DFT results

| Compound | Space group | System | Method | Remark | Result |
|---|---|---|---|---|---|
| diamond-cubic Ge | Fd-3m | S_Ge-Sb_Ge complex, at the experimental lattice parameters, charge state +1 | r2SCAN meta-GGA | - | avg. Bader charge (3 Ge sites, 2.7 Å from defect center) 0.25 e; avg. Bader charge (3 Ge sites, 3.8 Å from defect center) -0.02 e; avg. Bader charge (5 Ge sites, 4.0 Å from defect center) 0.00 e; avg. Bader charge (3 Ge sites, 4.4 Å from defect center) 0.03 e; avg. Bader charge (3 Ge sites, 5.1 Å from defect center) 0.01 e |
| Ta4N5 | I4/m | Ge_Ta defect | r2SCAN meta-GGA | - | net Bader charge of germanium 1.97 e; atomic magnetic moment of germanium 0 μB; relaxation volume ΔV_rel -0.3 Å³; nearest Ge–N separation 2.04 Å |
| bare Si0.5Ge0.5(100), with buckled dimers (p(2×2)) | - | surface Ge atom (bonded to 3 Si, and to B of the adsorbate; 0.4 Å below the adsorbate-free surface's top heavy atom) beside reacted BCl3 (split into BCl2 (on Ge) and Cl (on Si)), coverage 0.82 per nm² | r²SCAN on r²SCAN+rVV10 geometries | one random arrangement of the alloy; other products may be lower | initial-state Bader charge of Ge (no core hole) -0.12 e; Q_Bader of Ge (final state, incl. core-hole charge) -0.81 e |
| Ge substituted at the W position in non-crystalline W64B20N16 | - | averaged over sites | r2SCAN meta-GGA | a learned potential made the glass | QB(Ge) -0.04 e; VB(Ge) 13.7 Å³; local moment on the Ge atom 0 μB; distance from Ge to its nearest neighbor 2.29 Å |